Computed values

a-InZnO (In:Zn = 1:5), O atom (bonded to 1 In and 3 Zn; 3.95 Å from the defect) at an O vacancy holding two H (charge +2; as one H on metal and a hydroxyl; the missing O was bonded to 4 Zn; nearest metals Zn at 1.9 Å, Zn at 2.0 Å, Zn at 2.2 Å, Zn at 2.4 Å and Zn at 2.7 Å) / DFT-r2SCAN (remark: such values missed their lab check; a learned potential made the glass) / quadrupole coupling C_Q of ¹⁷O: 2.36 MHz / field-gradient asymmetry η: 0.22